Calculated properties

At the PBEsol level, NaLiMnBr4 (I-4) shows a VRH shear modulus G of 1.96 GPa, a Young's modulus (Voigt–Reuss–Hill average) of 5.36 GPa, an elastic stiffness constant C11 of 10.69 GPa, an elastic stiffness constant C12 of 5.77 GPa, an elastic stiffness constant C13 of 6.32 GPa and an elastic stiffness constant C33 of 6.49 GPa. At the r2SCAN level, a 2D sheet of HfSn2Se6 (R-3) (2-layer) shows a CBM depth below vacuum of 5.71 eV. According to HSE06, W substituting for Ti (site 1 of 3) in HfTi3C2As2 (P3m1) (1 in 12) has a mean density of states in a window of roughly ±0.4 eV centred on E_F of 0.399 states/eV per atom. According to HSE06, the (0001) facet of MgPd6Ga8 (R-3) (t_film = 10.3 Å) has a calculated E_g of 0.00 eV. According to PBEsol, RbNbCl6 (R-3) has a V/N of 27.0 Å3/atom. At the PBEsol level, CuIn2Bi2 (C2/c) shows a mean density of states in a window of roughly ±0.4 eV centred on E_F of 0.384 states/eV per atom. At the r²SCAN+SOC level, Se substituting for Te in Sc6IrTe2 (P31m) (1 in 12) shows a mean density of states in a window of roughly ±0.4 eV centred on E_F of 0.862 states/eV per atom. According to PET-MAD-S 1.6 (machine-learned potential), a neutral V_{Ca} center (site 2 of 2) in Ca3Pt4Ga4 (I-42m) (33-atom supercell, elemental reference states) has an E_form of 2.38 eV. At the HSE06+D3(BJ) level, ZrIBr2 (Amm2) shows a calculated largest gap near E_F of 1.060 eV and a calculated energy of the lowest unoccupied state relative to the highest occupied state of 0.862 eV. According to GAM, InGa3As2Sb2 (Cmm2) has a VRH shear modulus G of 28.52 GPa, a Young's modulus (Voigt–Reuss–Hill average) of 69.42 GPa, a Hill-averaged Poisson ratio of 0.217 and an empirically estimated Vickers hardness of 4.307 GPa. At the PBEsol level, a neutral Sr vacancy in LiSr3TaO6 (R-3c) (44-atom cell, from the pure elements) shows an E_form of 8.53 eV. At the PET-MAD-S 1.6 (machine-learned potential) level, the (010) facet of Ge5Si (P21/m) (H-terminated 6.0 Å slab) shows a surface energy γ relative to the bulk crystal and gas-phase H2 of 0.396 J/m2. At the MACE-MPA-0 (machine-learned potential) level, Sc3Si (Pnma) shows a heat of formation of -0.45 eV/atom. At the LDA level, rhombohedral BiAlO3 (R3c) (remark: doubtful: it includes the strain energy of another functional's geometry) shows a heat of formation of -2.29 eV/atom. According to r2SCAN, a neutral V_{F} center in sodium hexafluorostannate (P-31m) (27-atom supercell, elemental reference states) has an E_form of 5.16 eV. According to BEEF-vdW, BaIr (P63/mmc) (remark: doubtful: it includes the strain energy of another functional's geometry) has a heat of formation of -0.26 eV/atom. At the r2SCAN level, HfNb2TiO8 (Cmm2) shows a V/N of 11.8 Å3/atom. At the r2SCAN level, In2CrAlO6 (R3) shows a heat of formation of -2.30 eV/atom. At the HSE03 level, a neutral V_{In} center (site 3 of 4) in In2AlN3 (Cm) (supercell size: 36 atoms) shows a calculated largest gap near E_F of 0.449 eV, a calculated energy of the lowest unoccupied state relative to the highest occupied state of 0.449 eV, a cell spin magnetic moment of 3 μ_B and a maximum site-projected spin moment of 0.503 μ_B. At the mBEEF level, the (11-20) facet of KTlO2 (R-3m) (t_film = 5.2 Å) shows a CBM depth below vacuum of 2.99 eV. According to r2SCAN, Ta substituting for V (site 1 of 3) in NbVNi (Amm2) (1 in 12) has an a of 8.073 angstrom, a length of lattice vector b of 4.896 angstrom, a lattice constant c of 8.497 angstrom, an average distance from the impurity site to the 6 nearest atoms of 2.532 angstrom and a ΔV_atom/V_atom of 1.144 %. According to r²SCAN+D3(BJ)-ATM, Au substituting for Pd (site 2 of 4) in YV2Pd9 (P4/mmm) (1 in 18) has a mean density of states in a window of roughly ±0.4 eV centred on E_F of 0.633 states/eV per atom, a near-E_F spin polarization of 52.28 %, a cell spin magnetic moment of 5.748 μ_B and a maximum site-projected spin moment of 1.672 μ_B. At the HISS level, Pd5PtCu4 (P2/m) shows an alloy formation enthalpy from the R-3m parent compounds Pt3Cu2 and Pd3Cu2 of 5.213 meV per atom. According to LDA, the (100) facet of BZrN2Cl (I-4m2) (t_film = 5.9 Å) has a valence band maximum below the vacuum level of 6.43 eV.